Calculated properties

PBEsol+DMFT at 600 K, paramagnetic gives α-V2O5 a largest instantaneous local moment along one axis by DMFT of 1.46 μB, a paramagnet's largest lasting local moment along one axis by DMFT of 0.00 μB and a gap of the paramagnet by DMFT of 2.81 eV. In the lab, it shows a band gap of 2.17 eV (n-type, bulk oxide).